First-principles data

formula, space group, case, method, remark, substitution energy E_sub [eV]
Al6Fe, No. 63, "Zr(Al) defect (site 2 of 3), 1 of 24 replaced", MS-B86bl, doubtful: it includes the strain energy of another functional's geometry, -0.39
Pt5MgAs, No. 123, "Sb(As) defect, 1 of 4 replaced", PET-OMat-S (machine-learned potential), -, 0.20
Ag2CaS2, No. 164, "Zn(Ag) defect, 1 of 18 replaced", r2SCAN+D3(BJ), -, 0.45
thortveitite-type calcium pyroarsenate, -, "Se(O) defect (site 1 of 3), 1 of 21 replaced", rVV10, doubtful: it includes the strain energy of another functional's geometry, 3.92
Rh2Ga2Ge, P-3m1, "Pb substituting for Ga, 1 in 12", r2SCAN, -, 1.00
Co3MoSi4, No. 146, "Al(Si) defect (next to 6 Co, 1 Mo and 6 Si), 1 of 16 replaced", HSE06, doubtful: it includes the strain energy of another functional's geometry, 0.20
SnHgBaS4, No. 40, "Pb(Ba) defect, 1 of 4 replaced", rev-vdW-DF2, doubtful: it includes the strain energy of another functional's geometry, 3.94
Al3In3P5Sb, No. 6, "Cd(In) defect (next to 3 P and 1 Sb), 1 of 6 replaced", PET-MAD-S 1.6 (machine-learned potential), -, 0.53
Ti3Cu3O, Fd-3m, "Fe substituting for Cu (6-fold site), 1 in 12", r2SCAN, -, 0.04
Sn3La5O, No. 193, "Si(Sn) defect, 1 of 12 replaced", PBEsol, -, 0.40
GaMnGe, No. 129, "Pb(Ga) defect, 1 of 8 replaced", BEEF-vdW, doubtful: it includes the strain energy of another functional's geometry, 1.72
NiTi2, No. 227, "Bi(Ti) defect (14-fold site), 1 of 16 replaced", PBEsol, -, 0.09
ordered Sn0.375Ge0.375Si0.25, No. 25, "C(Si) defect (next to 2 Ge and 2 Sn), 1 of 8 replaced", r2SCAN, -, 2.53
AlPd5Hf, No. 123, "Au(Pd) defect (12-fold site), 1 of 20 replaced", WC, doubtful: it includes the strain energy of another functional's geometry, 0.37
K7NbAs4, Pmn21, "Sr substituting for K (3-fold site), 1 in 14", PBEsol, -, -0.12
SnAlV6, No. 200, "Cd(Al) defect, 1 of 4 replaced", HSE06, -, 1.38